{"formula": "the reaction (CH3)2NNH2* → N(CH3)2* + NH2* on N-terminated ε-TaN(10-11)", "xc": "rev-vdW-DF2", "remark": "this method missed its lab check", "reaction barrier measured from the adsorbed reactant [eV]": 0.32, "transition-state energy relative to the gas-phase reactant [eV]": -1.74}
{"formula": "the reaction COOH* → CO2* + H* on Si-terminated CoSi2(111)", "xc": "RPBE//rev-vdW-DF2", "reaction barrier measured from the adsorbed reactant [eV]": 1.07}
{"formula": "reaction Ti(CH3C(CH3)O)* → Ti* + CH3C(CH3)O* on Si-terminated C49-TiSi2(021) (axes a < c < b)", "xc": "optB88-vdW//rev-vdW-DF2", "remark": "the same calculation in rev-vdW-DF2 missed its lab check; the saddle has no imaginary mode on a rigid slab", "reaction barrier measured from the adsorbed reactant [eV]": 1.31}
{"formula": "the reaction Al(CH2CHCH2)I* → AlI* + CH2CHCH2* on Al/Ir-terminated IrAl(110)", "xc": "RPBE//rev-vdW-DF2", "reaction barrier measured from the adsorbed reactant [eV]": 0.40}
{"formula": "loss of one Cl atom from adsorbed Hf(NH2)Cl3 to the Hf/N-terminated HfN(100) surface, leaving Hf(NH2)Cl2* and Cl*", "xc": "r2SCAN+rVV10//rev-vdW-DF2", "remark": "the same calculation in rev-vdW-DF2 missed its lab check; the program warned about an electronic state", "reaction barrier measured from the adsorbed reactant [eV]": 1.14}
{"formula": "dissociation step *CH3CO → *CH3 + *CO on the (10-11) facet of Ru", "xc": "RPBE//rev-vdW-DF2", "reaction barrier measured from the adsorbed reactant [eV]": 1.06}
{"formula": "the reaction CH2* → CH* + H* on Si-terminated tetragonal WSi2(112)", "xc": "rev-vdW-DF2", "remark": "this method missed its lab check; the surface itself rearranges", "reaction barrier measured from the adsorbed reactant [eV]": 0.73}
{"formula": "loss of one H atom from adsorbed CH2N to the Al/Ni-terminated NiAl(110) surface, leaving HCN* and H*", "xc": "r2SCAN+rVV10//rev-vdW-DF2", "remark": "the same calculation in rev-vdW-DF2 missed its lab check", "reaction barrier measured from the adsorbed reactant [eV]": 1.22}
{"formula": "the reaction CH3OH* → CH3* + OH* on Mo(111)", "xc": "rev-vdW-DF2", "remark": "this method missed its lab check", "reaction barrier measured from the adsorbed reactant [eV]": 0.96, "transition-state energy relative to the gas-phase reactant [eV]": 0.06}
{"formula": "elementary step SiClN(C(CH3)(NCH3))(CH3)* → SiCl* + Me-amd* on CsCl-structured RuSi(110) with mixed Ru/Si termination", "case": "Me-amd: N,N'-dimethylacetamidinate", "xc": "optB88-vdW//rev-vdW-DF2", "remark": "the same calculation in rev-vdW-DF2 missed its lab check", "reaction barrier measured from the adsorbed reactant [eV]": 0.53}
{"formula": "nitrogen transfer from CH3NC(CH3)N* to the Sc/Si-terminated ScSi(010) surface (c < a < b axis convention) to give CH3CNCH3* and N*", "xc": "optB88-vdW//rev-vdW-DF2", "remark": "the same calculation in rev-vdW-DF2 missed its lab check; the program warned about an electronic state", "reaction barrier measured from the adsorbed reactant [eV]": 1.04}
{"formula": "the reaction SiI2OH* → SiIOH* + I* on Si-terminated Mo3Si(110)", "xc": "RPBE//rev-vdW-DF2", "reaction barrier measured from the adsorbed reactant [eV]": 0.18}